Simulation summary

Crystal  Symmetry  Case  Theory  Remark  Substitution energy E_sub [eV]
ZnCdSSe  P3m1  sulfur-site tellurium, substituted fraction x = 1/9  DFT (PBEsol)  -  0.51
rutile SnO2  -  tin-site germanium, substituted fraction x = 1/8  DFT (PBEsol)  -  0.39
TiZrBa2O6  Fm-3m  barium-site lead, substituted fraction x = 1/8  PW91  -  4.47
HgCs2F4  I4/mmm  fluorine-site sulfur (next to 1 Hg), biaxially strained by -1.5% in the ordered crystal's own (001) plane, 1 out of 20  DFT-LDA  -  4.47
CsLiSO4  P63  Ba substituting for Cs, 1 in 4  DFT (PBE)  -  1.14
TiSnS2Se2  P2/m  Nb substituting for Sn, 1 in 4  PBE+D3(BJ)  -  -1.86
GaInSSe  R3m  selenium-site antimony, substituted fraction x = 1/7  PBE+D3(BJ)  -  1.71
Sn2SSe  R-3m  Sb substituting for Se, 1 in 7  r2SCAN meta-GGA  doubtful: it includes the strain energy of another functional's geometry  0.89
In4CuAg  I422  silver-site platinum, substituted fraction x = 1/4  r2SCAN meta-GGA  doubtful: it includes the strain energy of another functional's geometry  -1.54
IrO2  P42/mnm  iridium-site aluminum, substituted fraction x = 1/8  PW91  doubtful: it includes the strain energy of another functional's geometry  -5.38
Nb3W  Pmmm  niobium-site rhenium (site 2 of 3), -0.8% biaxial strain in the (100) plane (cubic {110}), 1 in 24 substituted  WC  doubtful: it includes the strain energy of another functional's geometry  -0.81
TaMoS4  P-6m2  Nb substituting for Mo, under -1.2% of biaxial strain in the (0001) plane, 1 in 4  PBE+D3(BJ)  -  -0.42
CaC2-type LaC2  -  carbon-site nitrogen, substituted fraction x = 1/16  r2SCAN meta-GGA  -  -1.34
rocksalt TiC  Fm-3m  titanium-site manganese, substituted fraction x = 1/16  r2SCAN meta-GGA  -  2.59
In2PN  P3m1  indium-site zinc (next to 3 N and 1 P), substituted fraction x = 1/18  DFT (PBE)  -  0.61
δ-TiH2  Fm-3m  titanium-site hafnium, substituted fraction x = 1/16  r2SCAN meta-GGA  -  0.07